Formula, Space group, Functional, Relative energy vs. the C2/c polymorph [meV atom⁻¹]
fluorite-type SiO2, Fm-3m, PBE+D3, 995.2